{"compound": "Sn2LiAg3H4", "space_group": "C2", "method": "PET-OMat-S (machine-learned potential)", "formation energy [eV per atom]": 0.2}
{"compound": "Ga2Ge2Se2S3", "space_group": "P3m1, no. 156", "method": "DFT (LDA)", "formation energy [eV per atom]": -0.4}
{"compound": "T′-phase neodymium copper oxide", "method": "DFT (r2SCAN)", "remark": "doubtful: it includes the strain energy of another functional's geometry", "formation energy [eV per atom]": -2.8}
{"compound": "Ba3CdV2O9", "space_group": "P-3m1", "method": "PBE+U", "formation energy [eV per atom]": -2.7}